When the reaction Zn(C2H5)2* → Zn(C2H5)* + C2H5* on Ir(111) precovered with 2.5 Me-amd per nm² (1.61 nm² cell, Me-amd: N,N'-dimethylacetamidinate) is calculated with r2SCAN+rVV10//rev-vdW-DF2 (remark: the same calculation in rev-vdW-DF2 missed its lab check on clean surfaces' barriers; the saddle is mainly another motion than the bond's breaking; the clean surface's cell may differ in width), the transition-state energy relative to that on the clean surface, both referenced to the gas phase is 0.91 eV.
We ran r2SCAN+rVV10//rev-vdW-DF2 on the reaction NiCp(NO)* → Ni(Cp)* + NO* on Ni/Si-terminated NiSi(111) precovered with 7.8 Ni per nm² (1.16 nm² cell) (remark: the same calculation in rev-vdW-DF2 missed its lab check on clean surfaces' barriers; it binds differently on the clean surface) and found that its transition-state energy relative to that on the clean surface, both referenced to the gas phase is -0.37 eV.
We ran RPBE//rev-vdW-DF2 on the reaction CH3CH2OH* → CH3CH2O* + H* on Ru(0001) precovered with 2.5 acac per nm² (1.59 nm² cell, acac: acetylacetonate) (remark: the barrier may be too high, as the path starts above the reactants' lowest state; the clean surface's cell may differ in width) and found that its transition-state energy relative to that on the clean surface, both referenced to the gas phase is 0.17 eV.
We ran rev-vdW-DF2 on the reaction CH3OH* → CH2OH* + H* on Rh(211) precovered with 1.7 acac per nm² (1.78 nm² cell, acac: acetylacetonate) (remark: this method missed its lab check on clean surfaces' barriers; the barrier may be too high, as the path starts above the reactants' lowest state; the clean surface's cell may differ in width) and found that its transition-state energy relative to that on the clean surface, both referenced to the gas phase is 0.04 eV.